Computed values

Calculations on a defect pair of a substitutional Ta impurity at the Zr site and the H interstitial in baddeleyite (ZrO₂) (defect charge +1, electron spin 1/2, point symmetry ~C1) with DD-PBE0 on HSE06 geometries (remark: this charge is never the stable one) yield a N↑ − N↓ summed over all H atoms of 0.02 electrons, a N↑ − N↓ summed over all O atoms of 0.24 electrons, a N↑ − N↓ summed over all Ta atoms of 0.65 electrons and a N↑ − N↓ summed over all Zr atoms of 0.09 electrons.
Calculations on a defect pair of a substitutional W impurity at the Hf site and the H interstitial in HfZrO₄ [Pc] (polar orthorhombic structure, Hf and Zr in alternate (001) atomic planes, charge -1, spin quantum number 1, close to C1 point symmetry) with HSE06 yield a N↑ − N↓ summed over all H atoms of 0.07 electrons, a N↑ − N↓ summed over all Hf atoms of 0.02 electrons, a N↑ − N↓ summed over all O atoms of 0.39 electrons, a N↑ − N↓ summed over all W atoms of 1.46 electrons and a N↑ − N↓ summed over all Zr atoms of 0.06 electrons.